DFT results

the reaction MoO2F* → MoOF* + O* on Mo(110) / optB88-vdW//rev-vdW-DF2 (remark: the same calculation in rev-vdW-DF2 missed its lab check) / activation energy (E_a) relative to the adsorbed reactant state 0.22 eV
reaction Ru(dmbd)(CO)3* → Ru(CH3C(CH)C(CH2)CH3)(CO)3* + H* on Ru(0001) precovered with 7.5 O per nm², 1.59 nm² cell, dmbd: 2,3-dimethylbutadiene / RPBE//rev-vdW-DF2 (remark: an adsorbed state may be short-lived; the reactant is unbound in this method, so this means little) / activation energy (E_a) relative to the adsorbed reactant state 0.92 eV